Calculated properties

With PBEsol, we obtain for a tetragonal Ni$_4$Si(110) slab (space group No. 87) (film thickness 3.8 Å) a surface formation energy of 2.81 J/m². With PBEsol, we obtain for a tetragonal MgLa$_3$Al$_2$(110) slab (space group No. 123) (film thickness 5.3 Å) a surface formation energy of 0.90 J/m². With HSE06, we obtain for a monoclinic ordered In$_{0.4}$Al$_{0.6}$P(100) slab (space group No. 5) (film thickness 4.4 Å) an ionization energy of 5.13 eV. With r2SCAN, we obtain for triclinic Sr$_3$Pt$_4$Ga$_7$ (space group No. 2) a lattice parameter a of 4.369 Å, a lattice parameter b of 8.368 Å and a cell parameter along the c axis of 8.630 Å.